Simulation summary

melt-quenched amorphous InGaZnO₄ (quench rate 270 K/ps), Ga atom (bonded to 4 O; 3.38 Å from the defect) at interstitial H (charge -1; as a hydroxyl; nearest metals Zn at 2.5 Å, Ga at 2.8 Å, In at 2.9 Å, Zn at 3.0 Å and Ga at 3.1 Å) | HSE06 on r2SCAN geometries (remark: such values missed their lab check; a learned potential made the glass; metals trap two of the electrons, and in HSE06 such forms are almost never as stable as charge +1; includes a lasting rearrangement of the glass; the sign means little, as η is near 1) | quadrupole coupling C_Q of ⁷¹Ga: -16.2 MHz